First-principles data

InBNSb (space group #160) | DFT-PBEsol | lattice parameter a 3.617 Å | lattice constant c 18.09 Å
AcN (actinium nitride) (space group #186), substitutional barium on the actinium site, 1 of 18 replaced | MACE-MPA-0 (machine-learned potential) | substitution energy E_sub 1.46 eV
(100)-oriented Ni2LaP2 surface (space group #139), film thickness 8.0 Å | DFT-PBE | density of states within about 0.2 eV of the Fermi energy 0.736 states/eV per atom
GaBP2 (space group #160), substitutional silicon on the boron site, +1% biaxial strain in the (0001) plane (cubic {111}), 14.3% Si substitution | DFT-PBE | lattice parameter a 3.581 Å | lattice constant c 17.84 Å | ⟨d⟩ from the doped site to its 4 NNs 2.327 Å | change in average atomic volume 0.923 %
LiOH (space group P4/nmm), sheet, 2 layers | DFT-PBE | ionization energy 4.70 eV
MoWS2Se2 (space group #8), sheet, 2-layer-thick film | r2SCAN+D3(BJ) | mean distance to the closest neighbouring atom 2.444 Å | thickness excluding van der Waals radii 9.565 Å | avg. interlayer spacing 6.345 Å
Ge4Bi3SbTe10 (space group #6) | revPBE (remark: doubtful: the k-points may have missed a band edge, or a crossing of bands) | computed E_gap 0.33 eV
WGeSi (space group I4mm), (100) surface, 9.9 Å film | DFT-r2SCAN (remark: doubtful: it includes the strain energy of another functional's geometry) | surface energy per unit area 2.44 J/m2
Cd4SeS3 (space group #215) | PBEsol+D3(BJ) | ω_max(Γ) of the simulation cell 291.8 cm⁻¹ | mixing energy relative to CdSe and CdS in the F-43m structure 4.088 meV per atom
ZrHfS2TeSe, sheet | DFT-r2SCAN | ionization energy 5.54 eV
Sn2Ge5Si5 (space group #156), neutral germanium monovacancy (site 1 of 5), 36-atom supercell, referenced to the pure elements | MACE-MPA-0 (machine-learned potential) | formation energy E_f 2.51 eV
TaPt3 (space group Pmmn), (100) surface, 4.6 Å film | DFT-r2SCAN | work function 5.37 eV